Simulation summary

r2SCAN on HSE06 geometries run on α-Al2O3, magnesium–calcium complex (Mg_Al–Ca_Al), defect charge -1, electron spin 1/2, point symmetry ~C1 finished: N↑ − N↓ summed over all Al atoms = -0.01 electrons, N↑ − N↓ summed over all Ca atoms = 0.02 electrons, N↑ − N↓ summed over all Mg atoms = 0.00 electrons, N↑ − N↓ summed over all O atoms = 0.99 electrons
DD-PBE0 on HSE06 geometries run on wurtzite AlN (space group P63mc, No. 186), substitutional strontium on the aluminum site, charge state 0, total spin 1/2, point group approx. Cs finished: N↑ − N↓ summed over all Al atoms = 0.00 electrons, N↑ − N↓ summed over all N atoms = 0.95 electrons, N↑ − N↓ summed over all Sr atoms = 0.05 electrons